Within r2SCAN, CaMg2P2 [P-3m1] is found to have a formation energy per atom of -1.15 eV atom⁻¹.

Within r2SCAN+DMFT at 600 K with U = 6.5 eV and a fixed double counting, paramagnetic, Al4Mn3Si2 [C2] (u: 6.5, double counting: fixed, bands: r2scan, kelvin: 600) is found to have a paramagnetic DMFT band gap of 0.0 eV, a DMFT long-time local moment along one axis in the paramagnetic state, maximum over sites of 0.74 Bohr magnetons and a maximum DMFT instantaneous local moment √⟨m_z²⟩ of 1.99 Bohr magnetons.

ZrScF7 [P21] was studied in r2SCAN+rVV10, where its net magnetization equals 0.00 Bohr magnetons per atom.

Within r2SCAN, Ga2InLaO6 [C2/c] is found to have a cell volume per atom of 13.3 A^3/atom.

ScCaCF [I41/a] was studied in r2SCAN, where its theoretical density equals 3.21 g cm⁻³, its E_hull (compound itself excluded from the hull) equals 124 meV per atom and its energy of cohesion equals 5.43 eV atom⁻¹.

VGa2CoTe6 [P-3m1] was studied in HSE06+D3, where its theoretical density equals 6.44 g cm⁻³.

Er8Mn3Mo5O28 [C2] was studied in r2SCAN+U, where its spin polarisation of the current along its most favourable direction equals 0.00 %, its maximum altermagnetic splitting ΔE_max equals 0.00 eV and its average altermagnetic spin splitting equals 0.000 eV.

Within r2SCAN, Be6P3N [Ia-3] is found to have a net magnetization of 0.00 Bohr magnetons per atom.

In3Ni2Sc4Si [P2/m] was studied in r2SCAN, where its computed energy band gap equals 0.00 eV.

InSbO3 [Pna21] was studied in r2SCAN+rVV10, where its computed energy band gap equals 2.16 eV.

Within r2SCAN, Co2BaO4 [Cmc21] is found to have a formation energy per atom of -1.78 eV atom⁻¹.

Within r2SCAN+rVV10, GaCoYTe5 [P1] is found to have a cell volume per atom of 29.6 A^3/atom.

Within r2SCAN+U+rVV10, H3O2Fe2As4F25 [P21/m] is found to have a net magnetization of 0.00 Bohr magnetons per atom.

AgSc3 [Imma] was studied in r2SCAN, where its formation energy per atom equals -0.13 eV atom⁻¹.

PaRbN2 [R-3m] was studied in r2SCAN, where its bulk modulus B0 equals 97 GPa.

Within HSEsol, HgLi2S2 [P-4m2] is found to have a computed energy band gap of 1.96 eV.

LaMnRhO4 [Pnma] was studied in r2SCAN+U, where its cell volume per atom equals 12.2 A^3/atom.

Y3GeTaCl5 [P21/m] was studied in r2SCAN+rVV10, where its net magnetization equals 0.00 Bohr magnetons per atom.

NiMnSc6 [Imm2] (spin-paired calculation) was studied in r2SCAN, where its formation energy per atom equals 0.04 eV atom⁻¹.

Mg3Sr2O5 [Pmmn] was studied in r2SCAN, where its computed energy band gap equals 3.94 eV.

Within r2SCAN, MoCu3O6 [P-1] is found to have a theoretical density of 5.23 g cm⁻³ and an energy of cohesion of 4.67 eV atom⁻¹.

Within r2SCAN, AlYO3 [Cmcm] is found to have a theoretical density of 5.35 g cm⁻³, an E_hull (compound itself excluded from the hull) of 130 meV per atom and an energy of cohesion of 6.76 eV atom⁻¹. In experiments on AlYO3 (Pnma), the density is 5.37 g/cm³ (298 K, Ce-activated).

Y2Mo3N6 [P-62m] was studied in r2SCAN, where its formation energy per atom equals -1.10 eV atom⁻¹.

Al4CuFe3 [I4/mmm] was studied in PBEsol, where its net magnetization equals 0.09 Bohr magnetons per atom.

Within r2SCAN, ZnRhYSi [P4/nmm] is found to have a cell volume per atom of 19.6 A^3/atom.

PtRh2La3 [P63/mcm] was studied in r2SCAN, where its cell volume per atom equals 25.4 A^3/atom.

Within r2SCAN+rVV10, Co3Mo2ScGe3(011) surface [Imm2] (spin-paired calculation) (remark: may be polar) is found to have an E_surf of 2.71 J/m2.

Within r2SCAN, WBa2PN5 [P21] is found to have a formation energy per atom of -0.94 eV atom⁻¹.

Sn2Fe4NbTi [P4/mmm] was studied in r2SCAN, where its cell volume per atom equals 14.7 A^3/atom.

Within PBEsol+DMFT at 600 K with a fixed double counting, PdCo4S5 [I-4] (double counting: fixed, bands: pbesol, kelvin: 600) is found to have a magnetic-ion contribution to the states at the poorer edge of the DMFT gap (0 if there is no gap or a wide band sets it) of 0.00 %.

IrInFeS5 [C2/m] was studied in HSE06+D3, where its maximum local magnetic moment equals 3.32 Bohr magnetons, its saturation magnetization equals 0.00 T and its E(lowest non-FM order) − E(FM) equals -98 meV per magnetic atom.

Within r2SCAN, LiMgH3 [R3c] is found to have a first-step weight loss due to H2 release of 5.88 %.